HSE03 predicts that VRu2Zn [No. 123] (-1.5% [110] uniaxial strain) (remark: without LO-TO splitting) has a highest Γ-point phonon frequency of 298 cm^-1.
DFT-r2SCAN gives La2AuAg3 [Pmm2] (remark: without LO-TO splitting) a highest Γ-point phonon frequency of 159 cm^-1.